Q: What does DFT-HSE06 give for a (10-10)-oriented Mg$_{3}$Y$_{2}$Cu surface [No. 194] (10.2 Å film)?
A: The E$_{vac}$ − E$_{F}$ is 3.32 eV.